DFT results

GGA-PBEsol run on orthorhombic AgCl2Cs, (001) facet, 11.1 Å thick finished: γ_surf = 0.1 J m-2
r2SCAN meta-GGA run on Sr3GeO in Pnma, (100) surface, 14.2 Å film finished: γ_surf = 0.6 J m-2
r2SCAN+SOC run on MoSc2Si2 in P4/mbm, #127, (100) facet, 10.0 Å thick (remark: doubtful: it includes the strain energy of another functional's geometry) finished: γ_surf = 2.3 J m-2
PET-OMat-S (machine-learned potential) run on Co5FeZr6 in Cmmm, #65, (010) facet, 13.3 Å thick finished: γ_surf = 1.4 J m-2
HSE06 hybrid DFT run on Ba2SeH2 in P-3m1, (10-11) surface, 6.9 Å film finished: γ_surf = 0.7 J m-2
DFT-LDA run on In3Sn in Pm-3m, #221, (111) facet, 10.8 Å thick (remark: doubtful: it includes the strain energy of another functional's geometry) finished: γ_surf = 0.5 J m-2
HISS run on In3Pt2Y2 in C2/m, #12, (001) facet, 6.8 Å thick (remark: doubtful: it includes the strain energy of another functional's geometry) finished: γ_surf = 1.2 J m-2
HSE06 hybrid DFT run on Hg2MgTe4Zn in R3m, #160, (11-20) facet, 9.0 Å thick finished: γ_surf = 0.2 J m-2
GGA-PBEsol run on GaMoO4 in I4_1md, #109, (110) facet, 9.2 Å thick finished: γ_surf = 0.8 J m-2
PET-OMat-S (machine-learned potential) run on K2OsBr6 in C2/m, (001) surface, 5.9 Å film finished: γ_surf = 0.0 J m-2
GGA-PBEsol run on AsPSc2 in P6_3/mmc, #194, (11-20) facet, 5.6 Å thick finished: γ_surf = 1.6 J m-2
HISS run on CoCu2Ni in P-6m2, #187, (11-20) facet, 6.2 Å thick (remark: doubtful: it includes the strain energy of another functional's geometry) finished: γ_surf = 0.9 J m-2
HSE06 hybrid DFT run on Sc6IrCo5 in Cmmm, (010) surface, 19.7 Å film (remark: doubtful: it includes the strain energy of another functional's geometry) finished: γ_surf = 1.7 J m-2
MACE-MPA-0 (machine-learned potential) run on As3BGa4Sb2 in R3m, #160, (11-20) facet, 8.0 Å thick finished: γ_surf = 0.5 J m-2
HSE12s run on Mo6NbW3 in P2_1/m, #11, (010) facet, 4.4 Å thick (remark: doubtful: it includes the strain energy of another functional's geometry) finished: γ_surf = 3.3 J m-2
MACE-MPA-0 (machine-learned potential) run on CsCl-type NpAs in Pm-3m, (110) surface, 9.7 Å film finished: γ_surf = 0.9 J m-2
HSE06 hybrid DFT run on GeS3Sc6Se2 in C2/m, #12, (010) facet, 16.8 Å thick (remark: doubtful: it includes the strain energy of another functional's geometry) finished: γ_surf = 0.9 J m-2
r2SCAN meta-GGA run on AlCuW in P3_112, #151, (0001) facet, 6.4 Å thick finished: γ_surf = 1.8 J m-2
r2SCAN+SOC run on Y3Ge2Si2 in C2/m, (001) surface, 13.4 Å film (remark: doubtful: it includes the strain energy of another functional's geometry) finished: γ_surf = 1.0 J m-2
GGA-PBEsol run on CoRh8 in I4/mmm, #139, (110) facet, 11.3 Å thick (remark: not the ground state) finished: γ_surf = 2.8 J m-2
r2SCAN+D4+SOC run on AgGaZn2 in P4/mmm, #123, (110) facet, 7.2 Å thick finished: γ_surf = 0.6 J m-2
r2SCAN meta-GGA run on Ba5MgSr4 in P4/mmm, #123, (110) facet, 6.1 Å thick finished: γ_surf = 0.3 J m-2
r2SCAN meta-GGA run on LaPd4Sn2 in I4/mcm, #140, (101) facet, 8.8 Å thick finished: γ_surf = 1.2 J m-2
r2SCAN meta-GGA run on GeRu2Sn in P4/mmm, #123, (110) facet, 6.5 Å thick finished: γ_surf = 1.2 J m-2
vdW-DF-C09 run on AgAu2 in Pnma, #62, (100) facet, 5.8 Å thick finished: γ_surf = 1.6 J m-2
r2SCAN meta-GGA run on AlMgPdPt in F-43m, #216, (110) facet, 13.1 Å thick finished: γ_surf = 1.2 J m-2
SCAN+rVV10 run on HgS2SeZn2 in P3m1, #156, (11-20) facet, 7.9 Å thick (remark: doubtful: it includes the strain energy of another functional's geometry) finished: γ_surf = 0.4 J m-2
GGA-PBEsol run on RbK5As2 in P3m1, (11-20) surface, 11.5 Å film finished: γ_surf = 0.2 J m-2
GGA-PBEsol run on Au5BiS4 in P-1, #2, (100) facet, 12.1 Å thick finished: γ_surf = 0.3 J m-2
HSE06 hybrid DFT run on CoTeY3 in P2_1/m, #11, (010) facet, 5.8 Å thick (remark: doubtful: it includes the strain energy of another functional's geometry) finished: γ_surf = 1.0 J m-2
GGA-PBEsol run on Ca2ZnGa6 in C2/m, (110) surface, 5.0 Å film finished: γ_surf = 0.8 J m-2
HISS run on CsPdRbSe2 in Imm2, #44, (100) facet, 7.6 Å thick (remark: doubtful: it includes the strain energy of another functional's geometry) finished: γ_surf = 0.6 J m-2